Within optB88-vdW//rev-vdW-DF2, the reaction SiN(C(CH3)(NCH3))(CH3)* → Me-amd* + Si* on Co/Si-terminated CoSi2(110) (Me-amd: N,N'-dimethylacetamidinate) (remark: not checked against measurements) is found to have a ΔrE for separately adsorbed species of 0.04 eV. The (Ag_Zn + Si_Zn) complex in OZn (charge +2, spin 1/2, about C1 symmetry, nucleus: Zn with 4 O at 1.96 to 1.98 Å, 3.1 Å from the atom with the most spin) was studied in r²SCAN on HSE06 geometries, where its spin-up minus spin-down electron count in the atom's Voronoi cell equals 0.014 electrons. the reaction H2O2* → OOH* + H* on Mo(110) precovered with 3.6 PF3 per nm² (1.12 nm² cell) was studied in optB88-vdW//rev-vdW-DF2 (remark: the same calculation in rev-vdW-DF2 missed its lab check on clean surfaces' barriers; only an estimate, as no saddle converged; a reactant or product has no intact minimum), where its ETS relative to the gas-phase reactant equals -0.99 eV. A S substitutional on C paired with a vanadium substitutional on Si in 4H-CSi (No. 186) (4H polytype, charge 0, spin 3/2, on the quasi-cubic site of C and the quasi-cubic site of Si, about Cs symmetry, nucleus: S with 3 Si at 2.17 Å and 1 V at 2.30 Å, part of the defect, 2.3 Å from the atom with the most spin) was studied in PBEsol on HSE06 geometries, where its ³³S nuclear quadrupole coupling constant equals 6.35 MHz and its spin-up minus spin-down electron count in the atom's Voronoi cell equals 0.089 electrons.